In2Cu2AgNi [No. 156] / PET-OMat-S (machine-learned potential) / wavenumber of the lowest-lying optical phonon at the Brillouin zone centre (negative if imaginary) 60.83 cm⁻¹
ordered In0.25Al0.75As [No. 47] / HSE (remark: doubtful: it includes the strain energy of another functional's geometry) / energy relative to the ordered I4/mmm structure -8.633 meV atom⁻¹
ordered Al0.5In0.5Bi2Se4 [No. 10] / r²SCAN-L / theoretical energy gap 0.00 eV
hafnium oxysulfide [No. 198], +3% uniaxial strain parallel to [001] / TPSS / theoretical minimum direct band gap 3.535 eV
tetragonal SrSnO3 [I4/mcm], +3% biaxial strain in the (001) plane / GGA-PBEsol (remark: doubtful) / reciprocal of the direction-averaged inverse hole effective mass 1.755 mₑ
μ-Co6Nb7, +1% uniaxial strain parallel to [11-20] / GGA-PBEsol / average volume per atom 13.9 Å3/atom
Nb2MoSi3Ge3 [No. 5] / SevenNet-l3i5 (machine-learned potential) / wavenumber of the lowest-lying optical phonon at the Brillouin zone centre (negative if imaginary) 109.9 cm⁻¹
IrNiBaSi2 [No. 119] / SCAN / theoretical energy gap 0.00 eV
ordered MgS0.6Se0.4 [No. 8] / rSCAN (remark: doubtful) / reciprocal of the direction-averaged inverse hole effective mass 0.931 mₑ
CrCu2ZnN [P4/mmm] / GGA-PBEsol / B_0 162 GPa
AuCoCaSi2 [No. 119] / GGA-PBEsol / elastic stiffness coefficient c13 88.71 GPa / elastic stiffness coefficient c33 207.2 GPa / elastic stiffness coefficient c44 68.10 GPa / maximum local spin moment 0.941 μB / Poisson's ratio (Voigt–Reuss–Hill average) 0.281 / longitudinal wave speed c_L in a polycrystal 5.204 km/s
Sc2Se2Te [No. 71], under biaxial strain of +0.5% in the (001) plane / r²SCAN / average volume per atom 27.2 Å3/atom
Ni7Pt3Fe2 [No. 12] / HSE / average volume per atom 12.6 Å3/atom
Ba2InO3Br [P4/nmm] / HSE / electron effective mass 0.34 mₑ
Al2Se3 [Pna21] / TASK / strong-absorption onset (α = 10 μm⁻¹) 3.752 eV / R at 589 nm 18.86 % / refractive index n (λ = 589 nm) 2.536 / extinction coefficient κ (λ = 589 nm) 0.000 / refractive index n (λ = 193 nm) 2.983 / extinction coefficient κ (λ = 193 nm) 1.688
manganese diboride [No. 191], uniaxially strained by +2.4% along [0001], zero transverse strain / mTASK / theoretical energy gap 0.00 eV; vs experimental value: unstrained MnB2 (P6/mmm): band gap 0 eV (a metal, no gap)